Calculated properties

compound	system	theory	remark	result
clean, distorted cubic TaN(100) surface	Cl atom (bonded to Si, and to Ta of the surface; one of 2 alike) of intact adsorbed SiH2Cl2, adsorbed at a surface density of 0.65 × 10¹⁴ per cm²	r2SCAN+rVV10	the thin slab distorts; the surface is metastable, as it has a lower form; at best metastable, as a reacted form is lower	d_Cl-Si 2.36 Å; Cl(adsorbate)-Ta(surface) bond distance 2.57 Å; vertical position with respect to the top non-H surface atom prior to adsorption 2.0 Å
hydroxylated monoclinic ZrO2(-111), with 4.5 bridging OH per nm²	Cl atom (bonded to Si, and to Zr of the surface; accepting an H bond from O) of intact adsorbed Si(nPr)Cl3, coverage 0.75 per nm²	r2SCAN+rVV10	partly dissociated, with a bond stretched by over 18%; at best metastable, as a reacted form is lower; a bond of the surface opens	d_Cl-Si 2.24 Å; Cl(adsorbate)-Zr(surface) bond distance 2.96 Å; accepted H-bond length (H···acceptor, O donor) 2.56 Å; vertical position with respect to the top non-H surface atom prior to adsorption 1.2 Å